Computed values

crystal, method, "mixing enthalpy (reference states: Ag and Pd, both in space group Fm-3m) [meV/atom]"
L12 AgPd3, EAM (force field), 55.25